Simulation summary

| crystal | space group | system | method | remark | pair interaction energy (negative = attractive) [eV] |
|---|---|---|---|---|---|
| Ta3Re3S11Cl | No. 1 | close dopant pair | PET-OMat-S (machine-learned potential) | doubtful: it includes the strain energy of another functional's geometry | 0.471 |
| Cu2As2ClF9 | No. 1 | distant pair | r²SCANh | not the ground state; doubtful: it includes the strain energy of another functional's geometry | -0.114 |
| Ga6Al9As2P10Sb3 | C2 | middle pair | r²SCAN50 | doubtful: it includes the strain energy of another functional's geometry | 0.027 |
| Fe3Nb3SO11 | No. 1 | distant pair | SCAN+rVV10 | not the ground state; doubtful: it includes the strain energy of another functional's geometry | -0.601 |
| Au4MgIn7 | No. 227 | distant pair | GGA-PBEsol | doubtful | 0.058 |
| Nb8FeCo7Si8 | Fmm2 | close pair | GAM | doubtful: it includes the strain energy of another functional's geometry | -0.036 |
| Pt2Au4GaSn5 | No. 1 | close dopant pair | PET-OMat-S (machine-learned potential) | - | -0.057 |
| Ba5SrZn6Ga2 | P1 | close pair | HISS | doubtful: it includes the strain energy of another functional's geometry | 0.033 |
| Ni8PtSi3 | No. 1 | distant pair | r²SCAN+SOC | doubtful: it includes the strain energy of another functional's geometry | -0.240 |
| IrPt5Pd4Si5 | No. 5 | close dopant pair | GGA-PBEsol | doubtful: the cells may differ in a second way, such as a distortion that only some of them made, so their differences needn't come from the stated change | -0.048 |
| Sr2Cd11C13N26 | P-1 | far pair | GGA-PBEsol | - | -0.044 |
| Ru4BeSn7 | No. 74 | distant pair | TM | doubtful: it includes the strain energy of another functional's geometry | -0.092 |